According to PET-OMAD-S (machine-learned potential), Sn<sub>3</sub>PbS<sub>4</sub> (tin lead sulfide) [#221] (remark: doubtful: the cell and its end members may not have kept one structure) has an energy of mixing from PbS and SnS in the Fm-3m structure of 2.896 meV/atom.